Calculated properties

formula  symmetry  case  method  remark  result
MgFeSn2O6  R3  neutral Sn interstitial, 40-atom cell  DFT-PBEsol  -  density of states within about 0.4 eV of the Fermi level 0.301 states/eV per atom; spin polarisation near the Fermi level -94.54 %; net spin moment of the cell 16 μB; largest spin moment on one atom 3.456 μB
Zr6PtSb2  P31m  -  DFT (r2SCAN)  -  density of states within about 0.4 eV of the Fermi level 0.659 states/eV per atom
Sc5Ru4Rh  P4/mmm  (110) facet, film 9.0 angstroms in thickness  hybrid DFT (HSE06)  doubtful: it includes the strain energy of another functional's geometry  surface energy 2.0 J/m2
Ti4MoAl3  Cm  neutral molybdenum antisite on the aluminum site (next to 4 Al, 2 Mo and 6 Ti), vs. pure elements, 32 atoms/cell  vdW-DF2  doubtful: it includes the strain energy of another functional's geometry  formation energy 0.9 eV
Sc3Al3WO12  R3  neutral O interstitial, 38-atom cell  GAM  -  net spin moment of the cell 2 μB; largest spin moment on one atom 0.748 μB
Pb2SnSeTe2  P1  neutral tellurium vacancy (site 2 of 4), vs. pure elements, 24 atoms/cell  DFT-PBEsol  doubtful  formation energy 1.9 eV
CsLiTeCl6  P312  -  BLYP+D3(BJ)  -  volume 32 Å³/atom
ZrTaS2Te2  P3m1  neutral tellurium vacancy (next to 3 Ta), periodic cell with 24 atoms  r²SCAN+D3(BJ)  -  density of states within about 0.4 eV of the Fermi level 0.354 states/eV per atom
SrTaNO2  P4mm  S substituting for N, 1 in 6  DFT (r2SCAN)  -  substitution energy 0.3 eV
CuCdAlTe3  Cm  (010) facet, film 8.7 angstroms in thickness  DFT (r2SCAN)  -  electron affinity 3.5 eV
ordered Mg0.25Cd0.75Te  Pm  neutral magnesium vacancy, periodic cell with 32 atoms  DFT (r2SCAN)  -  calculated widest gap near the Fermi level 1.556 eV; calculated gap between filled and empty levels 0.000 eV
permingeatite (Cu3SbSe4)  -  molybdenum on the copper site (site 1 of 2), 16.7% Mo-doped  OFR2  -  density of states within about 0.4 eV of the Fermi level 0.299 states/eV per atom; spin polarisation near the Fermi level 21.96 %; net spin moment of the cell 0.946 μB; largest spin moment on one atom 0.807 μB
Hf3Te2  I4/mmm  Bi substituting for Hf (13-fold site), 1 in 15  HSE06+D3(BJ)  -  substitution energy 1.7 eV
CuBC4N4  P-43m  tantalum on the copper site, 1/4 substitution  r²SCAN+rVV10  -  calculated widest gap near the Fermi level 1.415 eV; calculated gap between filled and empty levels 0.881 eV
HfPd8Al2  Immm  (010) facet, film 10.3 angstroms in thickness  r²SCAN+SOC  doubtful: it includes the strain energy of another functional's geometry  surface energy 1.9 J/m2
Sr2Pd5P2  P4/mmm  lanthanum on the strontium site (16-fold site), 1/8 substitution  DFT-PBEsol  -  substitution energy -0.9 eV
hexagonal YGaO3  P63cm  In substituting for Ga, 1 in 6  DFT (r2SCAN)  -  calculated widest gap near the Fermi level 3.468 eV; calculated gap between filled and empty levels 3.468 eV
Co3Ga2Al2  R-3m  -  DFT (r2SCAN)  -  density of states within about 0.2 eV of the Fermi level 0.691 states/eV per atom
InGa4P4Sb  Imm2  (100) facet, film 7.9 angstroms in thickness  hybrid DFT (HSE06)  -  calculated band gap 1.8 eV
CsNaPH  P3m1  (11-20) facet, film 10.2 angstroms in thickness  optB86b-vdW  doubtful: it includes the strain energy of another functional's geometry  surface energy 0.4 J/m2
Y4Sc2O9  P2_1/c  -  DFT-PBEsol  -  mean electronic relative permittivity 4.239; long-wavelength refractive index (mean over directions) 2.059
Ir2CoPt  P4mm  (110) surface, 7.6 Å film  PBEsol+DMFT  -  largest lasting moment of a d shell in the paramagnet 1.068 μB; largest instantaneous moment of a d shell 1.733 μB; mass enhancement of the quasiparticles 1.614
YGe2TaO8  I-4  neutral germanium vacancy (site 2 of 2), periodic cell with 24 atoms  DFT (r2SCAN)  -  calculated gap between filled and empty levels 0.924 eV
Sr2CN2F2  P-3m1  (11-20) facet, film 8.0 angstroms in thickness  HISS  -  calculated smallest direct gap 4.274 eV
CaZnO2  Pnma  -  rigid-ion Morse (force field)  without LO-TO splitting  highest zone-center phonon 724 cm-1
Rb3O4F  I4/mmm  (110) facet, film 11.4 angstroms in thickness  DFT-PBEsol  -  surface energy 0.1 J/m2
CaRuBN  P4/nmm  -  DFT (r2SCAN)  -  density of states within about 0.4 eV of the Fermi level 0.479 states/eV per atom
Mg5Rh6Si  Cmmm  (010) facet, film 6.4 angstroms in thickness  DFT (r2SCAN)  -  work function 4.2 eV
L11 PtCu  R-3m  lead on the copper site, 1/16 substitution  hybrid DFT (HSE06)  -  density of states within about 0.4 eV of the Fermi level 0.351 states/eV per atom
Pd2NiSe4  Imma  neutral nickel vacancy, vs. pure elements, 28 atoms/cell  DFT-PBEsol  -  formation energy 1.8 eV
Ga4AlAs2Sb3  Cm  neutral aluminum antisite on the gallium site (next to 4 Sb), periodic cell with 30 atoms  HISS  -  calculated widest gap near the Fermi level 1.469 eV; calculated gap between filled and empty levels 1.469 eV
rock-salt SnSe  Fm-3m  cobalt on the tin site, 1/16 substitution  SevenNet-0 (machine-learned potential)  -  substitution energy 1.4 eV